compound & space group & system & functional & remark & result \\
\hline
Bi$_{2}$S$_{4}$Sr$_{3}$Te$_{2}$ & R-3m & K on the Sr site (K$_\text{Sr}$) (site 2 of 2), substitution level 1/9 & r2SCAN+D3(BJ) & doubtful: the moment doesn't fit the electron count, so bands are partly filled on this k-mesh & total magnetic moment per cell 0.556 Bohr magnetons; maximum local spin moment 0.149 Bohr magnetons \\
As$_{2}$Ga$_{4}$PSb & Amm2 & neutral Sb vacancy (V$_\text{Sb}$), 32-atom host supercell & DFT-r2SCAN & - & total magnetic moment per cell 0.950 Bohr magnetons \\
O$_{6}$Pb$_{2}$SbY & C2/m & neutral Y-on-Sb antisite defect (Y$_\text{Sb}$), 40-atom host supercell & DFT-PBEsol & doubtful: the moment doesn't fit the electron count, so bands are partly filled on this k-mesh & total magnetic moment per cell 1.815 Bohr magnetons; maximum local spin moment 0.247 Bohr magnetons \\
M'-YTaO4 & P2/c & Rh substituting for Ta, 1 in 4 & TASK & - & total magnetic moment per cell 1.999 Bohr magnetons; maximum local spin moment 1.070 Bohr magnetons \\
AlInLi$_{2}$Se$_{4}$ & I-42m & Pb on the In site (Pb$_\text{In}$), substitution level 1/4 & optB86b-vdW & doubtful & total magnetic moment per cell 0.022 Bohr magnetons; maximum local spin moment 0.003 Bohr magnetons \\
CaF$_{6}$GaIn & P312 & neutral Li interstitial defect (Li$_\text{i}$), 27-atom host supercell & DFT-r2SCAN & - & total magnetic moment per cell 1 Bohr magnetons; maximum local spin moment 0.127 Bohr magnetons \\
Li3As & P63/mmc & neutral As vacancy, 24-atom cell & DFT-PBEsol & doubtful: the moment doesn't fit the electron count, so bands are partly filled on this k-mesh & total magnetic moment per cell 0.800 Bohr magnetons; maximum local spin moment 0.013 Bohr magnetons \\
CsP$_{2}$S$_{7}$V & C2 & Sb on the P site (Sb$_\text{P}$), substitution level 1/6 & optB88-vdW & - & total magnetic moment per cell 4 Bohr magnetons; maximum local spin moment 1.794 Bohr magnetons \\
barium lutetium tantalate & Fm-3m & W on the Ta site (W$_\text{Ta}$), substitution level 1/4 & DFT-HSE06 & - & total magnetic moment per cell 1 Bohr magnetons; maximum local spin moment 0.724 Bohr magnetons \\
Mn2Pt9Pd & P4/mmm & neutral Pd vacancy, 48-atom cell & DFT-r2SCAN & doubtful & total magnetic moment per cell 39.16 Bohr magnetons \\
Cd$_{3}$Hg$_{3}$S$_{4}$Se$_{2}$ & P3m1 & As on the Se site (As$_\text{Se}$) (next to 4 Cd), substitution level 1/6 & DFT-PBEsol & doubtful: the moment doesn't fit the electron count, so bands are partly filled on this k-mesh & total magnetic moment per cell 0.691 Bohr magnetons; maximum local spin moment 0.101 Bohr magnetons \\
Fe$_{3}$Li$_{4}$NbO$_{12}$ & P2 & neutral Li-on-Fe antisite defect (Li$_\text{Fe}$) (site 3 of 3), 40-atom host supercell & DFT-PBEsol & not the ground state & total magnetic moment per cell 13 Bohr magnetons; maximum local spin moment 2.134 Bohr magnetons \\
stannite Cu2CdSnS4 & I-42m & Pt substituting for Cd, 1 in 4 & DFT (LDA) & doubtful & total magnetic moment per cell 0.005 Bohr magnetons \\
LiO$_{4}$RbW & I-4 & neutral Li vacancy (V$_\text{Li}$), 28-atom host supercell & r2SCAN+rVV10 & - & total magnetic moment per cell 1 Bohr magnetons; maximum local spin moment 0.119 Bohr magnetons \\
wurtzite-stannite copper zinc silicon sulfide & - & Cr on the Zn site (Cr$_\text{Zn}$), substitution level 1/4 & DFT-r2SCAN & - & total magnetic moment per cell 4 Bohr magnetons; maximum local spin moment 3.485 Bohr magnetons \\
Ra2LuSbO6 & Fm-3m & neutral O interstitial, 30-atom cell & DFT-PBEsol & - & total magnetic moment per cell 2 Bohr magnetons; maximum local spin moment 1.131 Bohr magnetons \\
BaNiSe2O8 & R-3 & neutral O vacancy (3-fold site), 36-atom cell & SOGGA11 & - & total magnetic moment per cell 6 Bohr magnetons; maximum local spin moment 1.631 Bohr magnetons \\
NiPt$_{9}$Sc$_{2}$ & P4/mmm & Co on the Pt site (Co$_\text{Pt}$) (site 1 of 4), substitution level 1/18 & DFT-r2SCAN & doubtful & total magnetic moment per cell 6.313 Bohr magnetons \\
CoLi$_{6}$O$_{4}$ & P4$_{2}$/nmc & Cd on the Li site (Cd$_\text{Li}$) (site 2 of 2), substitution level 1/24 & v2-sregTM & - & total magnetic moment per cell 11 Bohr magnetons; maximum local spin moment 2.515 Bohr magnetons \\
gamma-InSe & R3m & Nb substituting for Se (site 1 of 2), 1 in 14 & BEEF-vdW & - & total magnetic moment per cell 1 Bohr magnetons; maximum local spin moment 0.900 Bohr magnetons \\
rock-salt aluminum nitride & - & Au on the Al site (Au$_\text{Al}$), substitution level 1/16 & DFT-r2SCAN & - & total magnetic moment per cell 2 Bohr magnetons; maximum local spin moment 0.790 Bohr magnetons \\
ordered CdS$_{0.875}$Se$_{0.125}$ & Pmm2 & Mn on the Cd site (Mn$_\text{Cd}$) (site 2 of 6), substitution level 1/16 & DFT-r2SCAN & - & total magnetic moment per cell 5 Bohr magnetons; maximum local spin moment 4.375 Bohr magnetons \\
F$_{6}$GaNiTl & P312 & neutral Tl self-interstitial (Tl$_\text{i}$), 27-atom host supercell & mBEEF & - & total magnetic moment per cell 5 Bohr magnetons; maximum local spin moment 1.649 Bohr magnetons \\
AlGa$_{3}$InN$_{5}$ & R3m & neutral Ga vacancy (V$_\text{Ga}$) (site 1 of 3), 40-atom host supercell & DFT-PBEsol & - & total magnetic moment per cell 1 Bohr magnetons; maximum local spin moment 0.502 Bohr magnetons \\
Al$_{2}$Ga$_{4}$P$_{3}$Sb$_{3}$ & Pm & neutral Sb vacancy (V$_\text{Sb}$) (next to 1 Al and 3 Ga), 24-atom host supercell & DFT-HSE06 & doubtful & total magnetic moment per cell 0.000 Bohr magnetons; maximum local spin moment 0.000 Bohr magnetons \\
sulfur trioxide & P2$_{1}$/c & Nb on the S site (Nb$_\text{S}$), substitution level 1/8 & DFT (LDA) & - & total magnetic moment per cell 1 Bohr magnetons; maximum local spin moment 0.565 Bohr magnetons \\
Th3P4-type hafnium(IV) nitride & - & Co on the Hf site (Co$_\text{Hf}$), substitution level 1/12 & DFT-PBEsol & doubtful & total magnetic moment per cell 0.178 Bohr magnetons; maximum local spin moment 0.072 Bohr magnetons \\
BaH$_{6}$IrNa & F-43m & Cd on the Ir site (Cd$_\text{Ir}$), substitution level 1/4 & AM05 & - & total magnetic moment per cell 1 Bohr magnetons; maximum local spin moment 0.093 Bohr magnetons \\
ordered Ge$_{0.5}$Si$_{0.5}$O$_{2}$ & Cmmm & Br on the O site (Br$_\text{O}$) (next to 1 Ge and 2 Si), substitution level 1/16 & DFT-r2SCAN & - & total magnetic moment per cell 1 Bohr magnetons; maximum local spin moment 0.257 Bohr magnetons \\
Bi$_{2}$GeMnS$_{6}$ & R3 & neutral Bi vacancy (V$_\text{Bi}$) (site 1 of 2), 30-atom host supercell & DFT-r2SCAN & not the ground state; doubtful: the cells may differ in a second way, such as a distortion that only some of them made, so their differences needn't come from the stated change & total magnetic moment per cell 10 Bohr magnetons; maximum local spin moment 4.206 Bohr magnetons \\
ordered BeCl$_{1.5}$I$_{0.5}$ & Cm & Ga on the Be site (Ga$_\text{Be}$), substitution level 1/12 & PBEsol+D3(BJ) & - & total magnetic moment per cell 1 Bohr magnetons; maximum local spin moment 0.288 Bohr magnetons \\
MgSSeZn & Cm & P on the Se site (P$_\text{Se}$) (next to 4 Zn), dopant: P, 11.1% & mTASK & doubtful & total magnetic moment per cell 0.989 Bohr magnetons \\